Computed values

Fe-for-Mo substitution in a freestanding 2H-phase MoS2 monolayer / HSE06 (remark: may be a broken-symmetry spin state; such sites, shapes and spins missed their lab check) / net spin magnetic moment (q = +2) 0.0 Bohr magnetons / net spin magnetic moment (q = +1) 1 Bohr magnetons / net spin magnetic moment (q = 0) 2 Bohr magnetons / net spin magnetic moment (q = -1) 3 Bohr magnetons
one Br atom interacting with a free-standing 1H-WS2 monolayer containing one V_S on its top face, where it lands from below / HSE06-D3(BJ) on r²SCAN+rVV10 geometries / total m_spin 1 Bohr magnetons / theoretical band gap at Γ for a periodic sheet of 80 atoms 1.44 eV
one C atom replacing Si in the vicinity of the SiO2/4H-SiC(1-100) interface, site coordinated to 4 C in the 4H-SiC layer, at a distance of 2.0 Å from interface 1 / HSE06 (remark: one site in one model) / net spin polarization N↑ − N↓ in charge state -1 1 Bohr magnetons / shortest bond distance from the C atom, to a neighboring C, charge state -1 1.554 Å / IAO atomic charge of C for the defect in charge state -1 -0.01 e / maximum on-site spin moment from Hirshfeld partitioning, on C, charge state -1 0.47 Bohr magnetons
O_i near the a-Al2O3/a-InGaZnO4 interface, host a-InGaZnO4, depth from interface 1: 2.3 Å, bonded neighbors: 2 O at q = +2, 2 Ga and 1 Zn at q = -2 / HSE06 (remark: one site in one model; the defect moves or rebonds away from this site) / net spin polarization N↑ − N↓ in charge state 0 0.00 Bohr magnetons / d_min of the O atom (bond to Ga, q = 0) 1.846 Å / IAO atomic charge of O for the defect in charge state 0 -0.93 e